Al5N2P2As(11-20) slab (R3m), 7.1 Å film by r²SCAN (remark: doubtful: it includes the strain energy of another functional's geometry) => surface energy per unit area 0.41 J m⁻²
monoclinic Ga2S3 (Cc), (010) surface, 6.6 Å film by GGA-PBE => ionization potential (IP) 6.11 eV
WMoS2Se2 (P3m1), I_Se (site 1 of 4), 1 in 12 by PET-OMat-S+D3(BJ) (machine-learned potential) => substitution energy 1.07 eV
beta-antimony tetroxide(001) slab (C2/c), 6.5 Å film by r²SCAN (remark: doubtful: it includes the strain energy of another functional's geometry) => surface energy per unit area 1.41 J m⁻²
tungsten vanadium oxide (WVO4) (Cmmm), (100) face, 13.2 Å film by GGA-PBEsol (remark: not the ground state) => work function Φ 4.61 eV
fluorite-type PtGa2, neutral V_Ga, 24-atom cell by GGA-PBE (remark: doubtful) => density of states within about 0.4 eV of the Fermi energy 0.392 states/eV per atom
α-sodium azide(100) slab, 11.8 Å film by GGA-PBEsol => ionization potential (IP) 5.57 eV
sodium bismuth tin oxide (NaBiSn2O6) (R3) by GGA-PBEsol => low-frequency dielectric constant 18.7